First-principles data

| Compound | Space group | System | measured | Method | Remark | Result |
|---|---|---|---|---|---|---|
| Br₆Cs₂MnSr | P3̄m1 | neutral Cs monovacancy, 30-atom host supercell | - | HSE06 | - | computed largest E_g near the Fermi energy 3.938 eV; computed energy of the lowest unoccupied state relative to the highest occupied state 0.000 eV; total magnetization of the cell 14 Bohr magnetons; maximum local spin moment 4.523 Bohr magnetons |
| CaGa2Sn | P4/mmm | - | - | rSCAN | - | density of states within about 0.4 eV of the Fermi energy 0.444 states/eV per atom |
| 9R Li(0001) surface | - | 5.0 Å thick film | Li (bcc, Im-3m): work function = 2.9 eV (polycrystal, field emission) | r2SCAN | doubtful | work function 3.45 eV |
| FrI₂K | R3̄m | - | - | HSE06 | - | average volume per atom 53.8 A^3/atom |
| Cs₂H₆NaSc | - | (110)-oriented slab, thickness ~9 Å, I replacing the outermost H atoms | - | r2SCAN | - | computed band-gap energy 0.00 eV |
| Au₂Ga₂SnSr | - | (112̄0)-oriented slab, thickness ~9 Å, Ag replacing the outermost Au atoms | - | PBEsol | - | computed band-gap energy 0.00 eV |
| AgC₂Rb | P4/mmm | As replacing C, substituted fraction x = 1/16 | - | r2SCAN | - | ΔE_sub 1.76 eV |
| Cd2HgO3 | R-3m | (11-20) surface, 3.4 Å film | - | HSE06 | - | mean NN distance 2.053 Å; extent of the slab's atomic coordinates along the surface normal 2.061 Å; shortest interatomic distance d_min 1.956 Å |
| PdAu2Sn2 | C2/c | neutral Au vacancy, 30-atom cell | - | r2SCAN | - | mean radial displacement of the defect's first coordination shell (positive outward) -0.137 Å; largest displacement magnitude among host-lattice atoms 0.669 Å |
| Rb2NaInF6 | Fm-3m | Mg substituting for Na, 1 in 4 | - | HSE06 | doubtful | total magnetization of the cell 0.000 Bohr magnetons; maximum local spin moment 0.000 Bohr magnetons |
| AlSiSrZn₂(100) surface | I4mm | 8.5 Å thick film | - | HSE06 | - | work function 3.54 eV |
| Ag₂I₄Te | I4/m | - | - | PBEsol | - | average volume per atom 34.6 A^3/atom |
| CuSbSn(110) surface | F4̄3m | 9.1 Å thick film | - | HSE06 | - | work function 4.52 eV |
| MoPt2Si3 | Pmc21 | Ag substituting for Pt (10-fold site), 1 in 8 | - | optPBE-vdW | - | density of states within about 0.4 eV of the Fermi energy 0.257 states/eV per atom |
| Cd₃Se₄Sn | P4/mmm | neutral Sn monovacancy, 32-site supercell, all Δμ = 0 relative to the elemental phases | - | HSE06 | doubtful: it includes the strain energy of another functional's geometry | energy of formation 0.58 eV |
| FePd8Ni2 | C2/m | - | - | PET-OMat-S (machine-learned potential) | - | G_Hill 56.42 GPa; aggregate Young's modulus Y (VRH) 148.9 GPa; maximum zone-centre phonon frequency ω_max of the modelled cell 211.1 cm-1; VRH Poisson's ratio 0.320; polycrystalline longitudinal sound velocity 4.436 km s⁻¹; transverse sound velocity v_t of the polycrystalline aggregate 2.284 km s⁻¹ |